Compound, Symmetry, Case, Method, Result
hexagonal ZnO, "P6₃mc, hexagonal", "Be_Zn at the PSF on the (112̄0) plane, 1/2[11̄01] translation, in the 0 charge state", DFT (r2SCAN), "Bader charge of Be at the site nearest the fault plane 1.76 e; nearest-neighbor distance of Be on the site nearest the fault plane 1.676 Å; net atomic charge of Be from Bader analysis, far from the fault 1.77 e; nearest-neighbor distance of Be far from the fault 1.698 Å; V_rel (far from the fault) -12.7 Å^3"
Rh, Fm-3m, Be on Rh's site at the intrinsic stacking fault on (111), DFT (r2SCAN), "Bader charge of Be at the site nearest the fault plane 1.50 e; nearest-neighbor distance of Be on the site nearest the fault plane 2.639 Å; net atomic charge of Be from Bader analysis, far from the fault 1.50 e; nearest-neighbor distance of Be far from the fault 2.647 Å; V_rel (far from the fault) -3.7 Å^3"
hexagonal GaN, "P6₃mc, hexagonal", "beryllium at a substitutional gallium site at the extrinsic stacking fault on the (0001) plane, defect charge of -1", DFT (r2SCAN), "Bader charge of Be at the site nearest the fault plane 1.73 e; nearest-neighbor distance of Be on the site nearest the fault plane 1.826 Å; net atomic charge of Be from Bader analysis, far from the fault 1.74 e; nearest-neighbor distance of Be far from the fault 1.829 Å"